Simulation summary

At the TASK on r2SCAN geometries level, SiC (polytype 3C, space group F-43m, dopant Tl, C-site dopant occupancy 3.12%, concentration 1.5×10²¹ cm⁻³) (non-SOC calculation, ordered array of neutral impurities, host at its undoped r2SCAN lattice constants) (remark: not checked against measurements) shows a calculated mean energy of the majority-spin Tl p level in the gap (above the valence band edge) of 1.70 eV, a calculated bottom of the majority-spin Tl p level in the gap (above the valence band edge) of 1.31 eV, a calculated top of the majority-spin Tl p level in the gap (above the valence band edge) of 2.01 eV, a filling of the majority-spin Tl p level in the gap of 100 % and a share on Tl of the majority-spin Tl p level in the gap of 31 %.